Q: What does r²SCAN+rVV10 give for HgGe2Bi2 in Pm?
A: The volume is 29.1 Å³ per atom.

Task: estimate the r²SCAN+rVV10 result for ZnGa2Te4 in Pc.
Answer: volume 30.2 Å³ per atom